DFT results

With GFN1-xTB (tight binding), we obtain for TiSi<sub>3</sub>C<sub>4</sub> (P3m1, no. 156) a min. optical phonon freq. at Γ (imag. as negative) of 106.0 cm-1.